DFT results

We ran r2SCAN+rVV10 on amorphous Ge22Sb14Sn5Se59 (remark: a learned potential made the glass; this method failed its lab check; its conductivities tend to be low) and found that its Allen-Feldman thermal conductivity (600 K) is 0.159 W/(m K).
When glassy SnTeS (atomic ratio Sn:Te:S = 8:85:7) is calculated with r2SCAN+rVV10 (remark: a learned potential made the glass; this method failed its lab check; its conductivities tend to be low), the Allen-Feldman thermal conductivity (100 K) is 0.140 W/(m K), the Allen-Feldman thermal conductivity (150 K) is 0.144 W/(m K), the Allen-Feldman thermal conductivity (200 K) is 0.146 W/(m K), the Allen-Feldman thermal conductivity (250 K) is 0.147 W/(m K), the Allen-Feldman thermal conductivity (400 K) is 0.148 W/(m K) and the Allen-Feldman thermal conductivity (500 K) is 0.148 W/(m K).
When glassy GeSiTeSe (atomic ratio Ge:Si:Te:Se = 26:18:19:37) is calculated with r2SCAN+rVV10 (remark: a learned potential made the glass; this method failed its lab check; its conductivities tend to be low), the Allen-Feldman thermal conductivity (600 K) is 0.153 W/(m K).
When amorphous Zr94Sc6 oxide is calculated with r2SCAN+rVV10 (remark: a learned potential made the glass; this method failed its lab check; its conductivities tend to be low), the Allen-Feldman thermal conductivity (100 K) is 0.501 W/(m K), the Allen-Feldman thermal conductivity (150 K) is 0.722 W/(m K), the Allen-Feldman thermal conductivity (200 K) is 0.877 W/(m K), the Allen-Feldman thermal conductivity (250 K) is 0.985 W/(m K), the Allen-Feldman thermal conductivity (400 K) is 1.15 W/(m K) and the Allen-Feldman thermal conductivity (500 K) is 1.20 W/(m K).
When glassy Si–Na–P–O (24.2 at.% Si, 10.2 at.% Na, 3.4 at.% P and 62.1 at.% O) is calculated with r2SCAN+rVV10 (remark: a learned potential made the glass; this method failed its lab check; its conductivities tend to be low), the Allen-Feldman thermal conductivity (600 K) is 0.910 W/(m K).
When amorphous Al75Sr15La10 oxynitride with 36% N is calculated with r2SCAN+rVV10 (remark: a learned potential made the glass; this method failed its lab check; its conductivities tend to be low), the Allen-Feldman thermal conductivity (100 K) is 0.395 W/(m K), the Allen-Feldman thermal conductivity (150 K) is 0.601 W/(m K), the Allen-Feldman thermal conductivity (200 K) is 0.755 W/(m K), the Allen-Feldman thermal conductivity (250 K) is 0.867 W/(m K), the Allen-Feldman thermal conductivity (400 K) is 1.05 W/(m K) and the Allen-Feldman thermal conductivity (500 K) is 1.11 W/(m K).
We ran r2SCAN+rVV10 on glassy Al–Si–B–O (18.7 at.% Al, 12.7 at.% Si, 6 at.% B and 62.5 at.% O) (remark: a learned potential made the glass; this method failed its lab check; its conductivities tend to be low) and found that its Allen-Feldman thermal conductivity (100 K) is 0.425 W/(m K), its Allen-Feldman thermal conductivity (150 K) is 0.615 W/(m K), its Allen-Feldman thermal conductivity (200 K) is 0.753 W/(m K), its Allen-Feldman thermal conductivity (250 K) is 0.855 W/(m K), its Allen-Feldman thermal conductivity (400 K) is 1.03 W/(m K) and its Allen-Feldman thermal conductivity (500 K) is 1.09 W/(m K).
When glassy Al–O–N (45.5 at.% Al, 27.3 at.% O and 27.3 at.% N) is calculated with r2SCAN+rVV10 (remark: a learned potential made the glass; this method failed its lab check; its conductivities tend to be low), the Allen-Feldman thermal conductivity (100 K) is 0.582 W/(m K), the Allen-Feldman thermal conductivity (150 K) is 0.954 W/(m K), the Allen-Feldman thermal conductivity (200 K) is 1.24 W/(m K), the Allen-Feldman thermal conductivity (250 K) is 1.45 W/(m K), the Allen-Feldman thermal conductivity (400 K) is 1.80 W/(m K) and the Allen-Feldman thermal conductivity (500 K) is 1.91 W/(m K).